Calculated properties

Q: What does BEEF-vdW on rev-vdW-DF2 geometries give for an ordered monolayer of the thiol C12H26S (R-SH → RS* + ½ H2, R = dodecyl) on (110) face of bare tungsten (areal density 3.54 nm⁻², 1-molecule supercell) (remark: not checked against measurements)?
A: The reaction energy per molecule (from the uncoated surface and the gas, negative if favourable) is -2.96 eV and the work function of the uncoated surface is 5.05 eV.

Task: estimate the r2SCAN+rVV10 on rev-vdW-DF2 geometries result for an ordered monolayer of the thiol C8H18S (R-SH → RS* + H*, R = octyl, H* on a surface anion) on WO3(001) (monoclinic, clean surface) (areal density 3.69 nm⁻², 2-molecule supercell) (remark: not checked against measurements; protons moved, so the layer isn't quite the equation's product).
Answer: reaction energy per molecule (from the uncoated surface and the gas, negative if favourable) -1.58 eV

Q: What does optB88-vdW on rev-vdW-DF2 geometries give for an ordered monolayer of the thiol C4H10S (R-SH → RS* + H*, R = butyl, H* on a surface anion) on bare monoclinic HfO2(001) (3.79 molecules per nm², 1 per cell) (remark: not checked against measurements)?
A: The reaction energy per molecule (from the uncoated surface and the gas, negative if favourable) is -1.89 eV.

Task: estimate the optB88-vdW on rev-vdW-DF2 geometries result for an ordered monolayer of the alcohol C8H18O (R-OH → RO* + ½ H2, R = octyl) on (0001) face of bare cobalt (areal density 3.81 nm⁻², 1-molecule supercell) (remark: not checked against measurements).
Answer: reaction energy per molecule (from the uncoated surface and the gas, negative if favourable) -1.73 eV

Q: What does r2SCAN+rVV10 on rev-vdW-DF2 geometries give for an ordered monolayer of the carboxylic acid C7H6O2 (R-COOH → RCOO* + ½ H2, R = phenyl) on (0001) face of bare ruthenium (areal density 3.17 nm⁻², 1-molecule supercell) (remark: not checked against measurements)?
A: The reaction energy per molecule (from the uncoated surface and the gas, negative if favourable) is -1.78 eV and the work function of the uncoated surface is 5.17 eV.

Task: estimate the BEEF-vdW on rev-vdW-DF2 geometries result for an ordered monolayer of the amine C8H19N (R-NH2 → RNH2*, R = octyl) on bare Mo(110) (3.58 molecules per nm², 1 per cell) (remark: not checked against measurements).
Answer: reaction energy per molecule (from the uncoated surface and the gas, negative if favourable) -1.26 eV and work function of the uncoated surface 4.79 eV

Task: estimate the r2SCAN+rVV10 on rev-vdW-DF2 geometries result for an ordered monolayer of the silanetriol C12H28O3Si (O-H* + R-Si(OH)3 → O-Si(OH)2R* + H2O, R = dodecyl) on α-cristobalite SiO2(101) surface with 4.9 single silanol groups per nm² (areal density 4.9 nm⁻², 2-molecule supercell) (remark: not checked against measurements; the silanes aren't cross-linked).
Answer: reaction energy per molecule (from the uncoated surface and the gas, negative if favourable) -1.64 eV

Task: estimate the r2SCAN+rVV10 on rev-vdW-DF2 geometries result for an ordered monolayer of the phosphonic acid C12H27O3P (R-PO(OH)2 → RPO3* + H2, R = dodecyl) on uncoated TiN(100) substrate (areal density 3.74 nm⁻², 1-molecule supercell) (remark: not checked against measurements).
Answer: reaction energy per molecule (from the uncoated surface and the gas, negative if favourable) -3.99 eV and work function of the uncoated surface 2.80 eV

Q: What does BEEF-vdW on rev-vdW-DF2 geometries give for an ordered monolayer of the alcohol C4H10O (R-OH → RO* + H*, R = butyl, H* on a surface anion) on bare α-Al2O3(0001) (2.56 molecules per nm², 1 per cell) (remark: not checked against measurements)?
A: The reaction energy per molecule (from the uncoated surface and the gas, negative if favourable) is -1.86 eV.

Q: What does BEEF-vdW on rev-vdW-DF2 geometries give for an ordered monolayer of the thiol C10H5F17S (R-SH → RS* + ½ H2, R = 1H,1H,2H,2H-perfluorodecyl) on (111) face of bare copper (areal density 3.64 nm⁻², 2-molecule supercell) (remark: not checked against measurements; without the metal adatoms that real thiolates bind)?
A: The reaction energy per molecule (from the uncoated surface and the gas, negative if favourable) is -1.63 eV.

Task: estimate the rev-vdW-DF2 result for an ordered monolayer of the thiol C11H22S (R-SH → RS* + H*, R = undec-10-enyl, H* on a surface anion) on bare (101) surface of anatase TiO2 (areal density 5.17 nm⁻², 2-molecule supercell) (remark: not checked against measurements; protons moved, so the layer isn't quite the equation's product).
Answer: reaction energy per molecule (from the uncoated surface and the gas, negative if favourable) -1.51 eV and reaction energy per area (from the uncoated surface and the gas, negative if favourable) -7.8 eV/nm²

Q: What does rev-vdW-DF2 give for an ordered monolayer of the thiol C4H10S (R-SH → RS* + H*, R = butyl, H* on a surface anion) on bare rutile SnO2(110) (3.11 molecules per nm², 2 per cell) (remark: not checked against measurements; sensitive to the slab's thickness)?
A: The reaction energy per molecule (from the uncoated surface and the gas, negative if favourable) is -2.07 eV and the reaction energy per area (from the uncoated surface and the gas, negative if favourable) is -6.4 eV/nm².

Q: What does BEEF-vdW on rev-vdW-DF2 geometries give for an ordered monolayer of the phosphonic acid C12H11O3P (R-PO(OH)2 → RPO3H* + H*, R = biphenyl-4-yl, H* on a surface anion) on bare Cu2O(111) (3.23 molecules per nm², 1 per cell) (remark: not checked against measurements; a non-stoichiometric surface may be more stable; includes a rearrangement of the surface)?
A: The reaction energy per molecule (from the uncoated surface and the gas, negative if favourable) is -2.54 eV.

Task: estimate the r2SCAN+rVV10 on rev-vdW-DF2 geometries result for an ordered monolayer of the phosphonic acid C7H9O3P (R-PO(OH)2 → RPO3H* + H*, R = benzyl, H* on a surface anion) on bare wurtzite ZnO(10-10) (3.98 molecules per nm², 2 per cell) (remark: not checked against measurements; protons moved, so the layer isn't quite the equation's product).
Answer: reaction energy per molecule (from the uncoated surface and the gas, negative if favourable) -3.57 eV

Task: estimate the BEEF-vdW on rev-vdW-DF2 geometries result for an ordered monolayer of the thiol C11H24S (R-SH → RS* + ½ H2, R = undecyl) on (111) face of bare gold (areal density 5.49 nm⁻², 2-molecule supercell) (remark: not checked against measurements; without the metal adatoms that real thiolates bind; without the herringbone reconstruction).
Answer: reaction energy per molecule (from the uncoated surface and the gas, negative if favourable) -0.41 eV